Computed values

Calculations on thermal PtSi ALD on PtSi(011) (Si termination, b < a < c) with Pt(acac)2 precursor followed by SiH3N(CH3)2 co-reactant (doses: 10 Pa for 2 s then 100 Pa for 10 s, with 5 s purges, acac: acetylacetonate) with a mean-field microkinetic model on RPBE//rev-vdW-DF2 (worse than guessing on published processes) (remark: this model missed its lab check; the model has no sink for the precursor's carbon, so any that stays limits growth; saturation is unsure, as dense layers rebuild the surface; no growth of PtSi; that may be false, as this functional puts deposition too far uphill) yield a net Pt growth per cycle (100 °C) of 0.00 atoms/nm², a net Si growth per cycle (100 °C) of 0.00 atoms/nm², a net Pt growth per cycle (200 °C) of 0.00 atoms/nm², a net Si growth per cycle (200 °C) of 0.00 atoms/nm², a net Pt growth per cycle (300 °C) of 0.00 atoms/nm² and a net Si growth per cycle (300 °C) of 0.00 atoms/nm².